Computed values

According to LC-ωPBE-D3(BJ)/SMD//B3LYP-D4, the aqueous cleavage of the Si-H bond of Si(OSiH3)(SiH3)(OH)-H (a cluster model of silicon with oxygen) by water (pure water, 3 explicit water molecules added, via the associative pathway) (remark: this method missed its lab check; the change with temperature is unreliable) has a log10(k_Eyring/s⁻¹) per bond at 80 °C in pure water of -2.5 and a log10(k_Eyring/s⁻¹) per bond at 160 °C in pure water of -1.3. At the LC-ωPBE-D3(BJ)/SMD//B3LYP-D4 level, the aqueous cleavage of the Si-N bond of Si(NH2)2(OH)-NHSiH3 (a cluster model of silicon nitride) by HO2⁻ (keeping its O-O bond) (plus 3 explicit H2O, etchant conc. 1 M, proceeding associatively) (remark: this method missed its lab check; the change with temperature is unreliable; ωB97M-V's Si-N barriers are far below those from measured etch rates) shows a per-bond log10 TST rate (rate in s⁻¹) for 1 M etchant at T = 80 °C of 4.2.